{"compound": "monoclinic gallium oxide", "system": "iron interstitial, 1 × 10^20 defects per cm^3, each with charge +1 and 3 unpaired electrons, no phonon scattering by free carriers", "method": "PBEsol (partly with r2SCAN force constants) + T-matrix and Boltzmann transport", "remark": "the same calculation in r2SCAN missed its lab check on dopants that give free carriers; the defect's scattering is probably a little low; leaves out scattering by the defect's spin or reorientation; the longest shear waves are probably too slow; rough, as an atom is too loosely held to be harmonic", "mean phonon-defect scattering rate from the force-constant change alone (1 THz) [ns⁻¹]": 0.85}
{"compound": "the reaction Al(CH3CH(CH2)CH3)3Cl* → Al(CH3CH(CH2)CH3)3* + Cl* on Al-terminated γ-TiAl(110)", "method": "harmonic transition-state theory on r2SCAN+rVV10//rev-vdW-DF2", "remark": "the same calculation in rev-vdW-DF2 missed its lab check on barriers; the slab's lower magnetic state isn't used", "log10 of the forward rate constant in s⁻¹ (200 °C)": 5.3, "log10 of the forward rate constant in s⁻¹ (300 °C)": 6.7, "log10 of the forward rate constant in s⁻¹ (400 °C)": 7.8, "log10 of the backward rate constant in s⁻¹ (300 °C, per site at unit coverages)": 8.1}
{"compound": "Mo_2 cluster on α-cristobalite SiO2(101) with 4.9 single silanols per nm²", "system": "lowest-energy structure found, unreacted with the surface", "method": "r2SCAN+rVV10", "remark": "this method missed its lab check; rests on an intact structure that is metastable against reacting with the surface", "binding energy per atom against isolated adatoms (positive if bound) [eV]": 1.42, "energy to detach one atom as an isolated adatom [eV]": 2.84, "energy per atom relative to the bulk metal [eV]": 4.19, "binding energy per atom against free atoms (positive if bound) [eV]": 1.80}
{"compound": "gas-phase oxidative addition of SiH2Cl2 to Ru(CH2CHCH2)2 to form RuH(CH2CHCH2)2(SiHCl2)", "method": "ωB97M-V//ωB97X-D3(BJ)", "remark": "this method missed its lab check on activation energies", "transition-state enthalpy at 298 K (relative to the separated reactants, singlet path, step 2 of 2) [kJ/mol]": -149.1}